First-principles data

monoclinic Ta$_{2}$PdPt$_{6}$ (C2/m); DFT (r2SCAN); ε$_{2}$ at 0.5 eV excluding the intraband (Drude) term 59; ε$_{2}$ at 0.75 eV excluding the intraband (Drude) term 53; ε$_{2}$ at 1 eV excluding the intraband (Drude) term 47; ε$_{2}$ at 1.25 eV excluding the intraband (Drude) term 41; ε$_{2}$ at 1.5 eV excluding the intraband (Drude) term 38; ε$_{2}$ at 2 eV excluding the intraband (Drude) term 29
Pt3Zn (I4/mmm); DFT (r2SCAN); ε$_{2}$ at 3 eV excluding the intraband (Drude) term 15; ε$_{2}$ at 5 eV excluding the intraband (Drude) term 4.9
orthorhombic Sc$_{2}$Rh$_{5}$Te (Pbam); DFT (r2SCAN); ε$_{2}$ at 0.5 eV excluding the intraband (Drude) term 35; ε$_{2}$ at 0.75 eV excluding the intraband (Drude) term 33; ε$_{2}$ at 1 eV excluding the intraband (Drude) term 34; ε$_{2}$ at 1.25 eV excluding the intraband (Drude) term 36; ε$_{2}$ at 1.5 eV excluding the intraband (Drude) term 36; ε$_{2}$ at 2 eV excluding the intraband (Drude) term 30
cubic ZrRuRhAl (F$\bar{4}$3m); DFT (r2SCAN); ε$_{2}$ at 3 eV excluding the intraband (Drude) term 16; ε$_{2}$ at 5 eV excluding the intraband (Drude) term 15
tetragonal SrAgBi$_{2}$ (P4/nmm); r2SCAN+rVV10; ε$_{2}$ at 3 eV excluding the intraband (Drude) term 11; ε$_{2}$ at 5 eV excluding the intraband (Drude) term 5.9
orthorhombic BiSc$_{6}$S$_{4}$ (Cmcm); DFT (r2SCAN); ε$_{2}$ at 3 eV excluding the intraband (Drude) term 4.4; ε$_{2}$ at 5 eV excluding the intraband (Drude) term 6.5
Ti4CuC2S (P-6m2); DFT (r2SCAN); ε$_{2}$ at 0.5 eV excluding the intraband (Drude) term 58; ε$_{2}$ at 0.75 eV excluding the intraband (Drude) term 43; ε$_{2}$ at 1 eV excluding the intraband (Drude) term 38; ε$_{2}$ at 1.25 eV excluding the intraband (Drude) term 29; ε$_{2}$ at 1.5 eV excluding the intraband (Drude) term 18; ε$_{2}$ at 2 eV excluding the intraband (Drude) term 14
orthorhombic BaCa$_{2}$Ga$_{4}$ (Immm); DFT (r2SCAN); ε$_{2}$ at 0.5 eV excluding the intraband (Drude) term 22; ε$_{2}$ at 0.75 eV excluding the intraband (Drude) term 22; ε$_{2}$ at 1 eV excluding the intraband (Drude) term 18; ε$_{2}$ at 1.25 eV excluding the intraband (Drude) term 18; ε$_{2}$ at 1.5 eV excluding the intraband (Drude) term 18; ε$_{2}$ at 2 eV excluding the intraband (Drude) term 15
trigonal Sr$_{2}$Rh$_{12}$P$_{7}$ (P$\bar{3}$); DFT (r2SCAN); ε$_{2}$ at 3 eV excluding the intraband (Drude) term 13; ε$_{2}$ at 5 eV excluding the intraband (Drude) term 6.4
monoclinic Y$_{3}$Au$_{4}$Zn$_{7}$ (C2/m); DFT (r2SCAN); ε$_{2}$ at 0.5 eV excluding the intraband (Drude) term 103; ε$_{2}$ at 0.75 eV excluding the intraband (Drude) term 61; ε$_{2}$ at 1 eV excluding the intraband (Drude) term 43; ε$_{2}$ at 1.25 eV excluding the intraband (Drude) term 34; ε$_{2}$ at 1.5 eV excluding the intraband (Drude) term 29; ε$_{2}$ at 2 eV excluding the intraband (Drude) term 16
LaYMg6 (R-3m); DFT (r2SCAN); ε$_{2}$ at 0.5 eV excluding the intraband (Drude) term 12; ε$_{2}$ at 0.75 eV excluding the intraband (Drude) term 19; ε$_{2}$ at 1 eV excluding the intraband (Drude) term 31; ε$_{2}$ at 1.25 eV excluding the intraband (Drude) term 32; ε$_{2}$ at 1.5 eV excluding the intraband (Drude) term 24; ε$_{2}$ at 2 eV excluding the intraband (Drude) term 23
Y2Pt3InAl4 (P-4m2); DFT (r2SCAN); ε$_{2}$ at 3 eV excluding the intraband (Drude) term 8.8; ε$_{2}$ at 5 eV excluding the intraband (Drude) term 7.8
tetragonal LaCuBi$_{2}$ (P4/nmm); r2SCAN+rVV10; ε$_{2}$ at 0.5 eV excluding the intraband (Drude) term 43; ε$_{2}$ at 0.75 eV excluding the intraband (Drude) term 17; ε$_{2}$ at 1 eV excluding the intraband (Drude) term 12; ε$_{2}$ at 1.25 eV excluding the intraband (Drude) term 11; ε$_{2}$ at 1.5 eV excluding the intraband (Drude) term 13; ε$_{2}$ at 2 eV excluding the intraband (Drude) term 18
TaAl2 (Pnma); DFT (r2SCAN); ε$_{2}$ at 3 eV excluding the intraband (Drude) term 18; ε$_{2}$ at 5 eV excluding the intraband (Drude) term 12
tetragonal Y$_{2}$Cu$_{4}$AlGe$_{3}$ (P$\bar{4}$m2); DFT (r2SCAN); ε$_{2}$ at 3 eV excluding the intraband (Drude) term 13; ε$_{2}$ at 5 eV excluding the intraband (Drude) term 9.0
YCoC (P4/mmm); DFT (r2SCAN); ε$_{2}$ at 3 eV excluding the intraband (Drude) term 9.6; ε$_{2}$ at 5 eV excluding the intraband (Drude) term 4.5